Calculated properties

[r2SCAN+D4] AlB2 (aluminum diboride) in P6/mmm, hexagonal, Ga_{B}, 1 in 48: density of states within about 0.4 eV of the Fermi energy = 0.121 states/eV per atom
[r2SCAN] VCo3 in Pm-3m, cubic, Ti_{V}, 1 in 8: density of states within about 0.4 eV of the Fermi energy = 0.815 states/eV per atom
[HSE06] NiSn2 in Fm-3m (remark: doubtful): density of states within about 0.4 eV of the Fermi energy = 0.279 states/eV per atom
[PBEsol] Sc2IrCo in P4/mmm: density of states within about 0.4 eV of the Fermi energy = 0.412 states/eV per atom, electron spin polarization in an energy window around EF = 12.18 %, largest local spin magnetic moment μ_spin = 0.356 μ_B
[r2SCAN+rVV10] ScFe3 in R-3m, rhombohedral, Al_{Fe} (site 2 of 3), 11.1% Al: density of states within about 0.4 eV of the Fermi energy = 0.608 states/eV per atom, electron spin polarization in an energy window around EF = -31.32 %, total spin moment ms of the cell = 15.98 μ_B, largest local spin magnetic moment μ_spin = 2.723 μ_B
[vdW-DF-cx] Zr2IrCo in R-3m, rhombohedral: density of states within about 0.4 eV of the Fermi energy = 0.802 states/eV per atom, largest local spin magnetic moment μ_spin = 1.097 μ_B
[LDA] NbMoS2Se2 in P-6m2, hexagonal, S_{Mo} (q = 0), 24-atom cell (remark: doubtful: the cells may differ in a second way, such as a distortion that only some of them made, so their differences needn't come from the stated change): density of states within about 0.4 eV of the Fermi energy = 0.536 states/eV per atom
[r2SCAN] VRu2Zn in Fm-3m, cubic, Vac_{Ru} (q = 0), 32-atom cell: density of states within about 0.4 eV of the Fermi energy = 0.762 states/eV per atom
[r2SCAN] Mn3FeIr12 in Im-3m, cubic: density of states within about 0.4 eV of the Fermi energy = 0.924 states/eV per atom, electron spin polarization in an energy window around EF = 52.37 %, largest local spin magnetic moment μ_spin = 3.120 μ_B
[r2SCAN] NiAs-type scandium monotelluride: density of states within about 0.4 eV of the Fermi energy = 0.740 states/eV per atom
[r2SCAN] HfZnGa6 in P4/mmm: density of states within about 0.4 eV of the Fermi energy = 0.375 states/eV per atom
[PBEsol] HfZr4TiN6 in P4mm, tetragonal, C_{N} (site 6 of 6), 1 in 24: density of states within about 0.4 eV of the Fermi energy = 0.345 states/eV per atom
[HSEsol] NbWMo6 in P4/mmm, tetragonal, V_{W} (q = 0), 32-atom cell: density of states within about 0.4 eV of the Fermi energy = 0.493 states/eV per atom
[r2SCAN] CaPt2O4 in P42/mmc, neutral N interstitial, 28-atom cell: density of states within about 0.4 eV of the Fermi energy = 0.388 states/eV per atom
[HSE06] Mn6Cu5AuGa6 in C2/m, monoclinic, close pair: density of states within about 0.4 eV of the Fermi energy = 0.312 states/eV per atom, electron spin polarization in an energy window around EF = -49.23 %, total spin moment ms of the cell = 45.87 μ_B, largest local spin magnetic moment μ_spin = 4.104 μ_B
[HSE06] Hf2B3 in Cmcm, orthorhombic, Ga_{B} (site 3 of 3), 1 in 30: density of states within about 0.4 eV of the Fermi energy = 0.193 states/eV per atom